a single Fe adatom at a B step (with a triangular microfacet) of Pd(111); transition-state theory on RPBE with PBEsol's prefactor (remark: the same calculation in r2SCAN+rVV10 missed its lab check on barriers; the adatom is metastable, as it's lower once it enters or rearranges the surface; the slab's magnetism may be an artefact; only a scale, as the barrier is under 3 kT); rate per path of hopping on the terrace (250 °C): 2.2e+11 s⁻¹; rate per path of hopping on the terrace (400 °C): 4e+11 s⁻¹